{"formula": "antipolar orthorhombic (Pbca) ZrO2 with La on 12.5% of the cation sites and compensating vacancies on 3.12% of the O sites, with the dopants filling adjacent cation planes in turn, normal to the polar phase's b axis", "case": "stress-free, Zr28La4O62 cell", "xc": "HSE06 on r2SCAN+rVV10 geometries", "remark": "not checked against measurements", "relative energy (polar Pca2_1 phase = 0) [meV per formula unit]": -2.2}
{"formula": "non-polar orthorhombic (Pbcn) HfO2 with Zr on 25% of the cation sites, with the dopants filling adjacent cation planes in turn, normal to the polar phase's c axis", "case": "no external stress, supercell composition Hf24Zr8O64", "xc": "r2SCAN+rVV10", "remark": "not checked against measurements", "relative energy (polar Pca2_1 phase = 0) [meV per formula unit]": 77.2}